Computed values

r2SCAN predicts that CuAgAuZn (space group F-43m) has a shear modulus of 24.8 GPa, a Young's modulus of 70.0 GPa, a Poisson ratio of 0.41, a density of 12.1 g/cm³, a hydrostatic bulk modulus of 134 GPa and a universal anisotropy index of 24.
r2SCAN predicts that HoCo2B2 (space group I4/mmm) has a shear modulus of 118 GPa, a Young's modulus of 284 GPa, a Poisson ratio of 0.20, a density of 8.79 g/cm³, a hydrostatic bulk modulus of 151 GPa and a universal anisotropy index of 0.39.
r2SCAN gives RhGeO4 (space group I41md) a shear modulus of 124 GPa, a Young's modulus of 320 GPa, a Poisson ratio of 0.29, a density of 6.71 g/cm³, a hydrostatic bulk modulus of 256 GPa and a universal anisotropy index of 2.0.
r2SCAN gives NbNi6Zn5 (space group P2/m) a shear modulus of 57.4 GPa, a Young's modulus of 155 GPa, a Poisson ratio of 0.35, a density of 8.85 g/cm³, a hydrostatic bulk modulus of 174 GPa and a universal anisotropy index of 3.6.
r2SCAN gives Co3RhAs4 (space group Pm) a shear modulus of 80.7 GPa, a Young's modulus of 208 GPa, a Poisson ratio of 0.29, a density of 8.67 g/cm³, a hydrostatic bulk modulus of 160 GPa and a universal anisotropy index of 0.17.
r2SCAN predicts that Sc8PdAg2 (space group C2/m) has a shear modulus of 34.0 GPa, a Young's modulus of 88.5 GPa, a Poisson ratio of 0.30, a density of 4.71 g/cm³, a hydrostatic bulk modulus of 74.0 GPa and a universal anisotropy index of 0.44.
r2SCAN gives Ca2Pd3Bi2 (space group C2/m) a shear modulus of 18.1 GPa, a Young's modulus of 49.9 GPa, a Poisson ratio of 0.38, a density of 8.41 g/cm³, a hydrostatic bulk modulus of 68.4 GPa and a universal anisotropy index of 1.3.
r2SCAN+rVV10 predicts that C4H6N2O4 (space group P-1) has a shear modulus of 9.3 GPa, a Young's modulus of 24.2 GPa, a Poisson ratio of 0.31, a density of 1.77 g/cm³, a hydrostatic bulk modulus of 17.9 GPa and a universal anisotropy index of 8.3.
r2SCAN+U predicts that Sr2MnTiO6 (space group P4/mmm) has a shear modulus of 125 GPa, a Young's modulus of 308 GPa, a Poisson ratio of 0.23, a density of 5.42 g/cm³, a hydrostatic bulk modulus of 188 GPa and a universal anisotropy index of 0.00.
r2SCAN gives NbAuGa2 (space group P4/mmm) a shear modulus of 55.6 GPa, a Young's modulus of 149 GPa, a Poisson ratio of 0.34, a density of 11 g/cm³, a hydrostatic bulk modulus of 152 GPa and a universal anisotropy index of 0.47.
r2SCAN gives MgZrO3 (magnesium zirconate) (space group R-3) a shear modulus of 77.1 GPa, a Young's modulus of 198 GPa, a Poisson ratio of 0.29, a density of 4.68 g/cm³, a hydrostatic bulk modulus of 153 GPa and a universal anisotropy index of 0.36.
r2SCAN predicts that Ca2Cu3ZnGa4 (space group P-4m2) has a shear modulus of 31.0 GPa, a Young's modulus of 82.0 GPa, a Poisson ratio of 0.32, a density of 5.78 g/cm³, a hydrostatic bulk modulus of 76.8 GPa and a universal anisotropy index of 0.46.
r2SCAN gives CaLaPt2In4 (space group Amm2) a shear modulus of 32.1 GPa, a Young's modulus of 85.0 GPa, a Poisson ratio of 0.32, a density of 9.17 g/cm³, a hydrostatic bulk modulus of 79.2 GPa and a universal anisotropy index of 1.1.
r2SCAN gives Sc5TaC4 (space group C2/m) a shear modulus of 99.3 GPa, a Young's modulus of 238 GPa, a Poisson ratio of 0.20, a density of 5.07 g/cm³, a hydrostatic bulk modulus of 131 GPa and a universal anisotropy index of 0.11.
r2SCAN predicts that Pt5Ge2 (space group C2/c) has a shear modulus of 54.9 GPa, a Young's modulus of 150 GPa, a Poisson ratio of 0.37, a density of 16.4 g/cm³, a hydrostatic bulk modulus of 185 GPa and a universal anisotropy index of 0.60.
r2SCAN+U predicts that Ba5Cr5O14 (space group C2/m) has a shear modulus of 54.8 GPa, a Young's modulus of 141 GPa, a Poisson ratio of 0.29, a density of 5.71 g/cm³, a hydrostatic bulk modulus of 109 GPa and a universal anisotropy index of 0.29.
r2SCAN predicts that Sr2Au4Zn3Al (space group P-4m2) has a shear modulus of 17.9 GPa, a Young's modulus of 49.7 GPa, a Poisson ratio of 0.39, a density of 9.26 g/cm³, a hydrostatic bulk modulus of 76.1 GPa and a universal anisotropy index of 1.7.
r2SCAN predicts that CaAuZn2 (space group Cmcm) has a shear modulus of 23.3 GPa, a Young's modulus of 63.0 GPa, a Poisson ratio of 0.35, a density of 7.87 g/cm³, a hydrostatic bulk modulus of 69.5 GPa and a universal anisotropy index of 0.67.
r2SCAN gives Mg2MnTi3S8 (space group R-3m) a shear modulus of 27.2 GPa, a Young's modulus of 73.2 GPa, a Poisson ratio of 0.35, a density of 3.00 g/cm³, a hydrostatic bulk modulus of 79.8 GPa and a universal anisotropy index of 1.1.
r2SCAN gives SrMg2Ir2B (space group P4/mmm) a shear modulus of 62.0 GPa, a Young's modulus of 152 GPa, a Poisson ratio of 0.23, a density of 7.89 g/cm³, a hydrostatic bulk modulus of 81.2 GPa and a universal anisotropy index of 1.0.
r2SCAN gives Sc2MgPd4Al (space group P4/mmm) a shear modulus of 39.3 GPa, a Young's modulus of 107 GPa, a Poisson ratio of 0.36, a density of 7.18 g/cm³, a hydrostatic bulk modulus of 125 GPa and a universal anisotropy index of 0.68.
r2SCAN gives La7Zn (space group Fm-3m) a shear modulus of 16.4 GPa, a Young's modulus of 41.1 GPa, a Poisson ratio of 0.25, a density of 6.53 g/cm³, a hydrostatic bulk modulus of 27.5 GPa and a universal anisotropy index of 2.3.
r2SCAN gives ZrVFe (space group Imma) a shear modulus of 64.6 GPa, a Young's modulus of 165 GPa, a Poisson ratio of 0.27, a density of 6.94 g/cm³, a hydrostatic bulk modulus of 121 GPa and a universal anisotropy index of 0.22.
r2SCAN+U gives Co(VO)2(PO4)2 (space group P21/c) a shear modulus of 58.5 GPa, a Young's modulus of 146 GPa, a Poisson ratio of 0.25, a density of 3.75 g/cm³, a hydrostatic bulk modulus of 87.6 GPa and a universal anisotropy index of 0.84.